Calculated properties

- SbAsSe3 (space group P21/c), (010) surface: r²SCAN+rVV10 surface energy 0.19 J/m2